Calculations on B4NP3 (P3m1, #156) with DFT (PBEsol) yield an atomic volume of 10 Å³ per atom. With PET-MAD-S 1.6 (machine-learned potential), we obtain for Ti3Ge (Pm-3m) an atomic volume of 16 Å³ per atom. Calculations on AuPd2La (P4/mmm, #123) with DFT (r2SCAN) yield an atomic volume of 20 Å³ per atom. Calculations on In2CuAuTe4 (I-42m, #121) with rev-vdW-DF2 yield an atomic volume of 33 Å³ per atom. Calculations on ordered MgS0.25Se0.5Te0.25 (P-4m2, #115) (-1.6% [110] uniaxial strain) with DFT (r2SCAN) yield an atomic volume of 27 Å³ per atom. Calculations on AgCuIn2Te4 (I-42m) with r2SCAN+D3(BJ)-ATM yield an atomic volume of 32 Å³ per atom. With DFT (r2SCAN), we obtain for SnAuPd4 (C2, #5) an atomic volume of 16 Å³ per atom. Calculations on LaInSiSn (Pmmm, #47) with DFT-LDA yield an atomic volume of 23 Å³ per atom.